Computed values

formula & functional & energy at the lower step edge relative to the terrace [eV] \\
\hline
a single Sn adatom at a close-packed step of Ir(100) & RPBE & -0.080 \\
isolated Ni adatom at a close-packed step edge of Rh(100) & GGA-PBEsol & -0.427 \\